DFT results

When an added N atom (bonded to 1 Ga at 1.94 Å, 2 Zn at 2.04 to 2.08 Å and 2 In at 2.13 to 2.42 Å; 6.3 Å into the amorphous InGaZn4O7 from the interface) at N on O's site with added H (charge 0; 6.8 Å into the amorphous InGaZn4O7 from the interface) in a stack of amorphous Al2O3 on amorphous InGaZn4O7 is calculated with PBEsol ΔSCF on HSE06 geometries (remark: atoms' shifts narrowly missed their lab check; one small model of the interface; includes a wider rearrangement of the stack), the core-level N 1s binding energy (from the valence band maximum of amorphous InGaZn4O7, calibrated to one measured line) is 395.74 eV.
When an N atom (in C2H6N; bonded to 2 C, and to Ti of the surface) of the adsorbed product of the step SiH(NMe2)3 → SiH(NMe2)2* + NMe2* on clean TiN(100) (surface coverage 0.86 nm⁻²) is calculated with RPBE ΔSCF on r2SCAN+rVV10 geometries (remark: its lab check passed, but had no case like this; the program warned about the relaxation's electronic state; the product may have lower forms), the core-level N 1s binding energy (from the Fermi level, calibrated to one measured line) is 397.77 eV and the core-level N 1s binding-energy shift (relative to the substrate's own line) is 0.56 eV.